When the monoclinic NbAs2 (20-1)/tetragonal HgCdTe2 (001) [zincblende (100)] interface is calculated with r2SCAN+rVV10 with HSE06 band edges (remark: this method failed a lab check: a barrier's change between two metals on one substrate), the n-type Schottky barrier height is 0.384 eV and the p-type Schottky barrier height is 0.0489 eV.